When monolayer SnSiSe₂ in the SnS structure, Si and Se on top, Sn and Se at the bottom (in a form with no polar shift, on its own relaxed lattice) is calculated with GGA-PBEsol (remark: not checked against measurements; the gap closes away from the polar form, so it's sensitive to the k-mesh), the energy relative to the polar form is 90.77 meV per 4-atom cell.
When an SnS-type monolayer of SiSe (in a form that is relaxed from a start with the two planes slid opposite ways, and the metals close together between the chalcogens, on the polar form's lattice) is calculated with r2SCAN+rVV10 (remark: not checked against measurements; the gap closes away from the polar form, so it's sensitive to the k-mesh; the gap closes, so it's sensitive to the k-mesh), the energy relative to the polar form is -524.81 meV per 4-atom cell.
When monolayer PbS in the SnS structure (in a form with no polar shift, on its own relaxed lattice) is calculated with DFT-LDA (remark: not checked against measurements; it has no polar well), the energy relative to the polar form is -0.01 meV per 4-atom cell.
When monolayer SiGeSeTe in the SnS structure (Si, Te above, Ge, Se below) (in a form with the polar displacement turned along the zigzag axis, on the polar form's lattice) is calculated with GGA-PBEsol (remark: not checked against measurements; the gap closes, so it's sensitive to the k-mesh), the energy relative to the polar form is 20.15 meV per 4-atom cell.